We ran ωB97M-V with measured sublimation enthalpies on the reaction 2 WOCl4(g) + 6 HI(g) → W(s) + WO2Cl2(g) + 3 I2(g) + 6 HCl(g) (remark: this method missed its lab check) and found that its reaction enthalpy at 298 K is 1.03 eV.